Simulation summary

r2SCAN+rVV10 gives a t-ZrO2 (101) slab in vacuum (P42/nmc, 6 cation layers) (indices based on a 3.6 × 3.6 × 5.2 Å unit cell, no adsorbates, 1 Be_Zr + 1 V_O per 45 Å² cell, dopants at the slab center) (remark: not checked against measurements; the doped film is only metastable; the k-mesh can miss a band edge) an IP (surface with the higher vacuum level) of 7.15 eV, an ionisation potential referenced to the lower of the two faces' vacuum levels of 6.85 eV, an E_vac − E_CBM at the surface with the higher vacuum level of 2.95 eV, an electron affinity of the surface with the lower vacuum level of 2.65 eV and a calculated energy gap (counting any surface states) of 4.20 eV. HSE06-D3(BJ)//r2SCAN+rVV10 gives the etch step (*O)2SiF2 + HF(g) → (*O)SiF3 + *OH (HF breaking the Si-O back bond, with a neighbouring group of the surface as the proton's relay; once the site has reacted with 1 HF) on a-SiO2 with a free-OH surface coverage of 1.4 groups/nm² (attack on the 1.61 Å bond of the Si with pre-reaction bonds to F (1.58, 1.58 Å) and O (1.59, 1.61 Å), in a cell of 1.45 nm²) (remark: not checked against measurements; one patch of a glass that a learned potential made; one site of one small amorphous model; the surface is metastable, as it has a lower form) an adsorption energy of the pre-reaction complex (negative if exothermic) of -0.45 eV. r2SCAN+rVV10 predicts that an Al atom (bonded to 3 O, and to O of the surface) of intact adsorbed Al(OiPr)3 on hydroxylated (0001) surface of α-Al2O3 with a bridging OH density of 15.3 nm⁻² (adsorption density 0.73 nm⁻²) has a smallest bond length d(Al–O) of 1.73 Å, a longest Al–O bond length of 1.74 Å, an adsorbate–substrate bond distance d(Al–O) of 1.83 Å and a height relative to the topmost heavy atom of the surface before adsorption of 1.9 Å. DD-r2SCAN gives Hf on Al's site next to a vacancy of O in rhombohedral LaAlO3 in R-3c (in its lowest form at each charge) (remark: rough, as the host's stress is far from linear; not checked against measurements) a relaxation volume at charge -1, Fermi level at the top of the valence band of 13.5 Å³ and a relaxation volume for q = -1, E_F at the CBM of 14.8 Å³. PBE0-D3(BJ)//ωB97X-D3(BJ) predicts that the gas-phase dissociative ionization e⁻ + SbCl2(OSiMe3) → SbCl(OSiMe3) + Cl⁺ + 2 e⁻ (remark: not checked against measurements) has a thermodynamic threshold (T = 0 K) of 16.50 eV. optB86b-vdW on r2SCAN geometries predicts that Pt solute in Nb2N in P-31m, #162 (element-rich limits at μ_i = μ_i(pure element) or where a vacancy formation energy reaches zero, other compounds neglected) (remark: the same calculation in r2SCAN missed its lab check) has a Nb-rich equilibrium activation enthalpy of diffusion via V_Nb, with its most stable site as the zero of energy of 5.83 eV and a N-rich equilibrium activation enthalpy of diffusion via V_Nb, with its most stable site as the zero of energy of 4.25 eV. DFT (r2SCAN) predicts that a defect pair of a Sc-for-Si substitution and interstitial O in 4H-SiC (4H polytype, charge +1, C1 but nearly Cs symmetry, local vibrational mode: the highest of 2, mainly a stretch of C-O) (remark: the ground state's spin is unsure) has a harmonic ¹⁶O → ¹⁸O isotope shift for the defect O atom of -28.9 1/cm and an isotopic shift Δω in the harmonic approximation (¹³C relative to ¹²C at a site 1.37 Å from the O of the defect) of -25.1 1/cm. hybrid DFT (HSE06) gives a defect pair of a Ga-for-Al substitution and a N monovacancy in AlN (total magnetic moment 0 μB for q = +3 and 1 μB for q = +2) a generalised configuration coordinate offset ΔQ between the +3 and +2 charge states of 2.97 amu^½ Å and a maximum atomic displacement between charge states +3 and +2 of 0.25 Å. r2SCAN+rVV10//rev-vdW-DF2 gives the reaction 5 Ni(CH2CHCH2)Cp(g) + 13 Al(C2H5)3(g) → Ni5Al3(s) + 5 Al(C2H5)2Cp(g) + 5 Al(CH2CHCH2)(C2H5)2(g) + 19 C2H4(g) + 19/2 H2(g) (remark: this method missed its lab check, putting depositions too far uphill) a reaction energy without zero-point or thermal corrections of 9.59 eV, a reaction free energy ΔG(T = 200 °C, p_i = 1 bar for each gas) of -5.14 eV, a reaction free energy ΔG(T = 300 °C, p_i = 1 bar for each gas) of -7.72 eV and a reaction free energy ΔG(T = 400 °C, p_i = 1 bar for each gas) of -10.26 eV. hybrid DFT (HSE06) predicts that a K-for-In substitution in GaInZnO4 in R3m, #160 has a Δr(K) from the lattice site, q = 0 of 0.22 Å. DFT (LDA) gives perovskite (KTaO3)_8 containing 1 substitutional Nb at Ta positions (stress-free, space group Pm-3m, pseudocubic axes a ≤ b ≤ c, single domain at 0 K and fixed strain) (remark: the same calculation in r2SCAN+rVV10 missed its lab check; functionals disagree on whether it's polar; the soft mode is very sensitive to the pseudopotentials) a c-axis large-signal dielectric constant κ for a ±1 MV/cm field swing of 144, a polarization change ΔP along c under an applied field of 1 MV/cm of 12.68 μC cm⁻² and a stored energy density at 1 MV/cm along the c axis of 4.64 J/cm³. r2SCAN-D4//rev-vdW-DF2 gives solid Mo(iPr-guan)(NtBu)2Cl (molecular crystal, space group C2/c, Z = 4 in the primitive cell, hypothetical structure based on the W analogue) (remark: the same calculation in rev-vdW-DF2 missed its lab check on differences between like compounds) a static sublimation energy without vibrational contributions of 118.0 kJ mol⁻¹, an estimated sublimation enthalpy ΔH_sub at 298 K (static ΔE_sub − 2RT) of 113.1 kJ mol⁻¹ and a ΔE_disp (D4 part of the static sublimation energy) of 78.1 kJ mol⁻¹.